DFT results

At the r2SCAN with a full core hole level, an O atom (neighbours Ga at 1.82 Å (which has 4 O), In at 2.04 Å (5 O), In at 2.26 Å (4 O); 3.21 Å from the defect) at an O vacancy (charge 0; the missing O was bonded to 2 In and 1 Ga; nearest metals In at 1.9 Å, In at 2.0 Å, Ga at 2.9 Å, Zn at 3.9 Å and Zn at 4.0 Å) in InGaZnO4 in a low-density amorphous state at 5.53 g/cm³ (1 eV broadening applied, energy calibrant: measured ZnO peak) (remark: such values missed their lab check; a learned potential made the glass) shows an onset of the O K-edge absorption (where the cross-section reaches 0.25 Mb) of 531.35 eV, a centroid of the O K-edge absorption (over 528 to 548 eV) of 538.54 eV, a peak energy of the O K-edge absorption (1st of 3 peaks) of 534.6 eV, a peak energy of the O K-edge absorption (2nd of 3 peaks) of 536.7 eV and a peak energy of the O K-edge absorption (3rd of 3 peaks) of 544.3 eV.
At the r2SCAN with half a core hole level, an O atom (of a hydroxyl; neighbours Zn at 2.08 Å (which has 4 O), In at 2.17 Å (6 O), Zn at 2.21 Å (6 O); H at 0.972 Å; 0.97 Å from the defect) at interstitial H (charge +1; as a hydroxyl; nearest metals Zn at 2.5 Å, In at 2.6 Å, Zn at 2.7 Å, Ga at 2.9 Å and Zn at 2.9 Å) in non-crystalline In–Ga–Zn oxide with [In]:[Ga]:[Zn] = 2:1:1 (1 eV broadening applied, energy calibrant: measured ZnO peak) (remark: such values missed their lab check; a learned potential made the glass; includes a lasting rearrangement of the glass) shows an onset of the O K-edge absorption (where the cross-section reaches 0.25 Mb) of 533.91 eV, a centroid of the O K-edge absorption (over 528 to 548 eV) of 539.70 eV and a peak energy of the O K-edge absorption (the only peak) of 537.1 eV.
According to r2SCAN with a full core hole, an O atom (neighbours Ga at 1.83 Å (which has 4 O), Ga at 1.89 Å (5 O), Ga at 1.93 Å (3 O); 3.0 Å from the defect) at an O vacancy (charge 0; the missing O was bonded to 3 Ga; nearest metals Ga at 1.5 Å, Ga at 1.6 Å, Ga at 2.3 Å, Ga at 3.4 Å and Ga at 3.4 Å) in amorphous Ga-Zn oxide (Ga:Zn = 5:1) (1 eV broadening, energy scale calibrated to ZnO's measured peak) (remark: such values missed their lab check; a learned potential made the glass) has an onset of the O K-edge absorption (where the cross-section reaches 0.25 Mb) of 532.97 eV, a centroid of the O K-edge absorption (over 528 to 548 eV) of 539.01 eV, a peak energy of the O K-edge absorption (1st of 3 peaks) of 534.9 eV, a peak energy of the O K-edge absorption (2nd of 3 peaks) of 539.8 eV and a peak energy of the O K-edge absorption (3rd of 3 peaks) of 546.7 eV.
At the LAK with a full core hole on r2SCAN geometries level, the O atom (of those within 4 Å) whose 1s level changes most at an O vacancy (charge +2) in non-crystalline In–Ga–Zn oxide with [In]:[Ga]:[Zn] = 2:1:3 (remark: such values missed their lab check; a learned potential made the glass; some sites include a lasting rearrangement of the glass) shows an onset of the O K-edge absorption (where the cross-section reaches 0.25 Mb, with 1 eV broadening, calibrated to ZnO's measured peak, mean over 30 sites) of 531.57 eV, an onset of the O K-edge absorption (where the cross-section reaches 0.25 Mb, with 1 eV broadening, calibrated to ZnO's measured peak, lowest of 30 sites) of 530.75 eV, an onset of the O K-edge absorption (where the cross-section reaches 0.25 Mb, with 1 eV broadening, calibrated to ZnO's measured peak, highest of 30 sites) of 532.72 eV, a scatter (1σ) of the onset of the O K-edge absorption (over 30 sites) of 0.44 eV, an onset of the O K-edge absorption (where the cross-section reaches 0.25 Mb, with 1 eV broadening, calibrated to ZnO's measured peak, mean over the 3 sites where it's bonded to 3 In and 1 Zn) of 531.46 eV and an onset of the O K-edge absorption (where the cross-section reaches 0.25 Mb, with 1 eV broadening, calibrated to ZnO's measured peak, mean over the 5 sites where it's bonded to 1 In, 1 Ga and 2 Zn) of 531.66 eV.
At the LAK with a full core hole on r2SCAN geometries level, an O atom (of a hydroxyl; neighbours Ga at 1.89 Å (which has 5 O), Zn at 1.95 Å (4 O); H at 0.968 Å; 0.97 Å from the defect) at interstitial H (charge +1; as a hydroxyl; nearest metals Zn at 2.4 Å, Ga at 2.4 Å, Ga at 2.6 Å, Zn at 2.6 Å and Ga at 2.8 Å) in amorphous Ga-Zn-O with Ga:Zn = 2:1 (1 eV broadening applied, energy calibrant: measured ZnO peak) (remark: such values missed their lab check; a learned potential made the glass; includes a lasting rearrangement of the glass) shows an onset of the O K-edge absorption (where the cross-section reaches 0.25 Mb) of 534.07 eV, a centroid of the O K-edge absorption (over 528 to 548 eV) of 539.56 eV, a peak energy of the O K-edge absorption (1st of 2 peaks) of 537.1 eV and a peak energy of the O K-edge absorption (2nd of 2 peaks) of 543.0 eV.
At the LAK with a full core hole on r2SCAN geometries level, an O atom (neighbours In at 2.09 Å (which has 5 O), In at 2.13 Å (6 O), In at 2.27 Å (6 O), Zn at 2.30 Å (5 O)) in amorphous In-Zn-O with In:Zn = 1:2 (quenched structure 2, no defects, broadening of 1 eV, energy axis shifted so the ZnO peak matches experiment) (remark: such values missed their lab check; a learned potential made the glass) shows an onset of the O K-edge absorption (where the cross-section reaches 0.25 Mb) of 531.51 eV, a centroid of the O K-edge absorption (over 528 to 548 eV) of 538.12 eV, a peak energy of the O K-edge absorption (1st of 3 peaks) of 533.0 eV, a peak energy of the O K-edge absorption (2nd of 3 peaks) of 537.4 eV and a peak energy of the O K-edge absorption (3rd of 3 peaks) of 539.9 eV.
According to LAK with a full core hole on r2SCAN geometries, an O atom (of a hydroxyl; neighbours In at 2.15 Å (which has 5 O), In at 2.20 Å (6 O), In at 2.25 Å (6 O); H at 0.986 Å; 0.99 Å from the defect) at interstitial H (charge +1; as a hydroxyl; nearest metals In at 2.5 Å, In at 2.7 Å, Ga at 2.7 Å, In at 2.7 Å and In at 2.9 Å) in amorphous In-Ga-O with In:Ga = 2:1 (1 eV broadening applied, energy calibrant: measured ZnO peak) (remark: such values missed their lab check; a learned potential made the glass) has an onset of the O K-edge absorption (where the cross-section reaches 0.25 Mb) of 533.91 eV, a centroid of the O K-edge absorption (over 528 to 548 eV) of 539.44 eV, a peak energy of the O K-edge absorption (1st of 4 peaks) of 535.1 eV, a peak energy of the O K-edge absorption (2nd of 4 peaks) of 536.8 eV, a peak energy of the O K-edge absorption (3rd of 4 peaks) of 540.0 eV and a peak energy of the O K-edge absorption (4th of 4 peaks) of 541.6 eV.
According to LAK with a full core hole on r2SCAN geometries, an O atom (neighbours Zn at 1.95 Å (which has 4 O), Zn at 1.97 Å (4 O), Zn at 1.98 Å (4 O), Zn at 1.99 Å (4 O)) in amorphous Ga-Zn oxide (Ga:Zn = 1:5) (defect-free, quenched sample 4, 1 eV broadening, energy scale calibrated to ZnO's measured peak) (remark: such values missed their lab check; a learned potential made the glass) has an onset of the O K-edge absorption (where the cross-section reaches 0.25 Mb) of 532.14 eV, a centroid of the O K-edge absorption (over 528 to 548 eV) of 538.63 eV, a peak energy of the O K-edge absorption (1st of 4 peaks) of 534.2 eV, a peak energy of the O K-edge absorption (2nd of 4 peaks) of 535.7 eV, a peak energy of the O K-edge absorption (3rd of 4 peaks) of 543.5 eV and a peak energy of the O K-edge absorption (4th of 4 peaks) of 546.6 eV.